Calculated properties

tetragonal Cu₂PrGe₂ (I4/mmm) by DFT-r2SCAN => plasma frequency 5.20 eV, square root of the mean-square Fermi velocity 8.66 ×10⁵ m/s, ρ<sub>0</sub> × λ 16.2 ×10⁻¹⁶ Ω m², lowest free-carrier plasma energy 5.17 eV, largest intraband plasma frequency 5.25 eV, ρ × λ (best axis) 14.8 ×10⁻¹⁶ Ω m²
LaCuIn (P-62m, no. 189) by DFT-r2SCAN => plasma frequency 2.51 eV, square root of the mean-square Fermi velocity 3.23 ×10⁵ m/s, ρ<sub>0</sub> × λ 26.5 ×10⁻¹⁶ Ω m², lowest free-carrier plasma energy 2.11 eV, largest intraband plasma frequency 3.17 eV, ρ × λ (best axis) 16.4 ×10⁻¹⁶ Ω m²